Simulation summary

clean (110) facet of Mo, reaction Hf(OtBu)4 → C16H35HfO4* + H* (by C-H scission; Hf(OtBu)4 = tetrakis(tert-butoxo)hafnium), 1.54 nm² surface unit cell
functional: r²SCAN+rVV10
Bader charge of the reacting Mo atom at the transition state: 0.25 e
Bader charge of the reacting C atom at the transition state: -0.23 e
Bader charge of the reacting H atom at the transition state: -0.18 e

clean (110) facet of W, reaction Mo(CO)6 → Mo(CO)5* + CO* at a full inhibitor layer of N,N-dimethylaniline (bound by PhNMe2 → C8H10N* + ½ H2; 2.0 per nm²), 1.48 nm² surface unit cell
functional: r²SCAN+rVV10
Bader charge of the reacting Mo atom at the transition state: 1.45 e
Bader charge of the reacting C atom at the transition state: 0.74 e

amorphous SiO2 with 4.1 OH per nm², reaction O-H* + MoF6 → O-MoF5* + HF at a full inhibitor layer of trimethoxy(propyl)silane (bound by Si(nPr)(OMe)3 + H* → SiC5H13O2* + CH4O; 2.8 per nm²), less one molecule per cell,, 1.45 nm² cell
functional: r²SCAN+rVV10
remark: one patch of a glass that a learned potential made; the slab has a lower form
Bader charge of the reacting Mo atom at the transition state: 3.18 e
Bader charge of the reacting F atom at the transition state: -0.70 e